| formula | system | functional | remark | result |
|---|---|---|---|---|
| amorphous InGaZnO_x (In/Ga/Zn molar ratio 3/2/1) | Ga atom (bonded to 5 O; 2.69 Å from the defect) at interstitial H (charge +1; as a hydroxyl; nearest metals Ga at 2.4 Å, In at 2.6 Å, Ga at 2.7 Å, Ga at 2.7 Å and In at 3.2 Å) | HSE06 on r²SCAN geometries | such values missed their lab check; a learned potential made the glass | C_Q(⁷¹Ga) 17.2 MHz |
| amorphous Ga-Zn oxide (Ga:Zn = 5:1) | Ga atom (bonded to 5 O; to 4 O without the defect; 3.38 Å from the defect) at an O vacancy holding two H (charge 0; as two H on metals; the missing O was bonded to 3 Ga; nearest metals Ga at 1.7 Å, Ga at 1.9 Å, Ga at 2.1 Å, Zn at 2.9 Å and Ga at 3.0 Å) | LAK on r²SCAN geometries | such values missed their lab check; a learned potential made the glass | C_Q(⁷¹Ga) 12.8 MHz |
| amorphous Ga<sub>2</sub>O<sub>3</sub> | Ga atom (bonded to 4 O at 1.85 to 1.91 Å), undefected host, quenched structure no. 8 | DFT (r2SCAN) | such values missed their lab check; a learned potential made the glass | C_Q(⁷¹Ga) 20.3 MHz; electric field gradient asymmetry parameter 0.18 |
| amorphous InGaZnO4 | Ga atom (bonded to 4 O; 3.27 Å from the defect) at an O vacancy with one H 2.2 Å away (charge -1; as H on metal; the missing O was bonded to 1 Ga and 2 Zn; the metals nearest to the vacant site are Zn at 1.6 Å, Ga at 1.7 Å, Zn at 1.7 Å, Zn at 2.7 Å and Zn at 3.3 Å) | LAK on r²SCAN geometries | such values missed their lab check; a learned potential made the glass; it may ionize in a larger cell; metals trap two of the electrons, and in HSE06 such forms are almost never as stable as charge +1 | C_Q(⁷¹Ga) 15.5 MHz |
| amorphous Ga-Zn oxide (Ga:Zn = 2:1) | Ga atom (bonded to 4 O; 1.74 Å from the defect) at an O vacancy with one H 3.4 Å away (charge +1; as H on metal; the missing O was bonded to 2 Ga and 1 Zn; the metals nearest to the vacant site are Ga at 1.7 Å, Ga at 2.0 Å, Zn at 2.1 Å, Ga at 3.3 Å and Zn at 3.4 Å) | LAK on r²SCAN geometries | such values missed their lab check; a learned potential made the glass | C_Q(⁷¹Ga) -21.2 MHz |
| amorphous In-Ga-Zn oxide (In:Ga:Zn = 1:1:4) | Ga atom (bonded to 4 O; 3.26 Å from the defect) at interstitial H (charge -1; as a hydroxyl; nearest metals Zn at 2.3 Å, Zn at 2.5 Å, Zn at 2.5 Å, Zn at 2.6 Å and Ga at 2.9 Å) | HSE06 on r²SCAN geometries | such values missed their lab check; a learned potential made the glass; it may ionize in a larger cell; metals trap two of the electrons, and in HSE06 such forms are almost never as stable as charge +1; includes a lasting rearrangement of the glass | C_Q(⁷¹Ga) -20.8 MHz |
| amorphous In-Ga oxide (In:Ga = 1:5) | Ga atom (bonded to 4 O; to 5 O without the defect; 2.93 Å from the defect) at interstitial H (charge +1; as a hydroxyl; nearest metals Ga at 2.4 Å, Ga at 2.6 Å, Ga at 2.9 Å, Ga at 2.9 Å and In at 3.1 Å) | DFT (r2SCAN) | such values missed their lab check; a learned potential made the glass; includes a lasting rearrangement of the glass | C_Q(⁷¹Ga) 22.9 MHz; electric field gradient asymmetry parameter 0.88 |
| a-InGaO (In:Ga = 1:2) | Ga atom (bonded to 4 O; 2.57 Å from the defect) at an O vacancy holding two H (charge 0; as two H on metals; the missing O was bonded to 3 Ga; nearest metals Ga at 1.9 Å, Ga at 2.3 Å, Ga at 2.4 Å, Ga at 2.9 Å and Ga at 3.0 Å) | LAK on r²SCAN geometries | such values missed their lab check; a learned potential made the glass | C_Q(⁷¹Ga) -17.5 MHz |
| amorphous Ga-Zn oxide (Ga:Zn = 1:1) | Ga atom (bonded to 4 O; 3.67 Å from the defect) at an O vacancy holding two H (charge 0; as two H on metals; the missing O was bonded to 2 Ga and 1 Zn; nearest metals Ga at 1.7 Å, Ga at 2.9 Å, Ga at 3.1 Å, Zn at 3.6 Å and Ga at 3.7 Å) | HSE06 on r²SCAN geometries | such values missed their lab check; a learned potential made the glass; includes a lasting rearrangement of the glass | C_Q(⁷¹Ga) -9.3 MHz |
| amorphous In-Ga-Zn oxide (In:Ga:Zn = 1:3:2) | Ga atom (bonded to 4 O at 1.90 to 1.99 Å), defect-free, quenched sample 6 | HSE06 on r²SCAN geometries | such values missed their lab check; a learned potential made the glass | C_Q(⁷¹Ga) 23.3 MHz |
| a-GaZnO (Ga:Zn = 1:2) | Ga atom (bonded to 4 O at 1.81 to 1.86 Å), undefected host, quenched structure no. 3 | HSE06 on r²SCAN geometries | such values missed their lab check; a learned potential made the glass | C_Q(⁷¹Ga) -14.1 MHz |
| amorphous InGaZnO_x (In/Ga/Zn molar ratio 2/3/1) | Ga atom (with a share of the trapped electrons; neighbours O at 1.91, 1.92 and 1.93 Å; nearest metal Ga at 2.47 Å; 2.02 Å from the defect) at an O vacancy (charge 0; the missing O was bonded to 2 Ga and 1 Zn; nearest metals Ga at 0.9 Å, Ga at 2.0 Å, Zn at 2.2 Å, Zn at 2.9 Å and Ga at 3.2 Å) | LAK on r²SCAN geometries | such values missed their lab check; a learned potential made the glass; includes a lasting rearrangement of the glass; the sign means little, as η is near 1 | C_Q(⁷¹Ga) -22.7 MHz; electric field gradient asymmetry parameter 0.99 |
| a-InGaO (In:Ga = 3:1) | Ga atom (bonded to 5 O at 1.87 to 2.07 Å), undefected host, quenched structure no. 5 | DFT (r2SCAN) | such values missed their lab check; a learned potential made the glass | C_Q(⁷¹Ga) -24.6 MHz; electric field gradient asymmetry parameter 0.67 |
| amorphous InGaZnO_x (In/Ga/Zn molar ratio 1/2/1) | Ga atom (neighbours O at 1.91, 1.95, 2.00 and 2.06 Å; H at 1.67 Å; nearest metal Zn at 2.90 Å; 1.67 Å from the defect) at an O vacancy holding two H (charge +2; as one H on metal and a hydroxyl; the missing O was bonded to 1 In, 1 Ga and 1 Zn; nearest metals Zn at 1.9 Å, Ga at 2.1 Å, In at 2.9 Å, Ga at 3.3 Å and Ga at 3.3 Å) | LAK on r²SCAN geometries | such values missed their lab check; a learned potential made the glass | C_Q(⁷¹Ga) -9.4 MHz; electric field gradient asymmetry parameter 0.46 |
| a-InGaO (In:Ga = 1:1) | Ga atom (bonded to 5 O; 3.83 Å from the defect) at interstitial H (charge +1; as a hydroxyl; nearest metals Ga at 2.4 Å, Ga at 2.5 Å, Ga at 2.5 Å, Ga at 2.6 Å and In at 3.2 Å) | HSE06 on r²SCAN geometries | such values missed their lab check; a learned potential made the glass | C_Q(⁷¹Ga) 17.3 MHz |
| amorphous InGaZnO_x (In/Ga/Zn molar ratio 1/4/1) | Ga atom (with a share of the trapped electrons; neighbours O at 1.86, 1.93 and 2.08 Å; nearest metal Ga at 2.42 Å; 3.12 Å from the defect) at an O vacancy holding one H (charge -1; as H on metal; the missing O was bonded to 2 Ga; nearest metals Ga at 1.9 Å, Ga at 2.3 Å, Zn at 2.6 Å, Ga at 2.9 Å and Zn at 3.0 Å) | LAK on r²SCAN geometries | such values missed their lab check; a learned potential made the glass; metals trap two of the electrons, and in HSE06 such forms are almost never as stable as charge +1 | C_Q(⁷¹Ga) 36.1 MHz; electric field gradient asymmetry parameter 0.39 |